DFT results

Crystal, Symmetry, Case, Functional, Remark, Result, measured
triclinic Mg8HgCd15Se16S8, P1, -, HSEsol, -, calculated band gap with spin-orbit coupling 2.18 eV; density 4.79 g/cm³; energy above competing phases 45 meV/atom, -
bcc niobium metal, -, -, r2SCAN+rVV10, -, density 8.64 g/cm³; cohesive energy 6.77 eV/atom; states at Fermi level 1.401 per eV per atom, "density = 8.57 g/cm³ (cubic, 298 K), cohesive energy = 725.9 kJ/mol (enthalpy of atomization at 298 K)"
tetragonal HfVGe, P4/nmm, -, r2SCAN+rVV10, the magnetic order is undecided, net moment 0.0 μB per atom, -
monoclinic Na6LiBa2, C2/m, (20-1) surface, r2SCAN+rVV10, perhaps lowered by a distortion, surface energy 0.3 J/m², -
tetragonal MgTi4N5, I4/m, -, r2SCAN, -, volume 9 Å³ per atom, -
tetragonal In2SnTe, I-42d, -, r2SCAN+rVV10, -, density 5.49 g/cm³; energy above competing phases 19 meV/atom; cohesive energy 2.99 eV/atom, -
cubic Y3Ni6Ge2, Im-3m, -, r2SCAN, -, density 7.42 g/cm³; energy above competing phases 36 meV/atom; cohesive energy 4.93 eV/atom; states at Fermi level 0.30 per eV per atom, -
hexagonal UPtGa, P-62m, (10-10) surface, r2SCAN, -, surface energy 1.5 J/m², -
monoclinic Zr2ON2, C2/m, Bi_Zr, "the study of a defect (r2SCAN, against HSE06's band edges)", -, "defect's formation energy in mid-gap, under the growth that favours it 4.08 eV", -
trigonal Ba7PbAl16O32, P3, -, "r2SCAN0, of the electrons alone, at long wavelengths", -, refractive index 1.660; birefringence 0.004, -
monoclinic CrNbSe4S, P21/m, -, r2SCAN+rVV10, the magnetic order is undecided, net moment 0.4 μB per atom, -
LiCaP, Pnma, -, r2SCAN, -, volume 19 Å³ per atom, -
Cu3VTe4, P-43m, -, HSE06, -, net moment 0.0 μB per atom, -
triclinic Sr3Ga2O6, P1, -, r2SCAN+rVV10, -, net moment 0.0 μB per atom, -
MnP-type PdSi, Pnma, dilute Ga solute, r2SCAN, -, heat of solution of Ga -0.46 eV; heat of solution of Ga at saturation -0.18 eV; change of volume by one atom of Ga 1.0 Å³, -
beta-cobalt metal, -, spin-unpolarized, r2SCAN, -, density 9.88 g/cm³; cohesive energy 4.20 eV/atom; states at Fermi level 1.852 per eV per atom, "Co (Fm-3m): cohesive energy = 98.7 kcal/mol (heat of sublimation at melting point); Co (fcc, Fm-3m): density = 8.8 g/cm³ (298 K)"